First-principles data

When ordered Ba0.5Sr0.5TiN2 (space group I-4) is calculated with WC (remark: doubtful: it includes the strain energy of another functional's geometry), the energy of mixing from BaTiN2 and SrTiN2 in the I-42d structure is 13.63 meV/atom.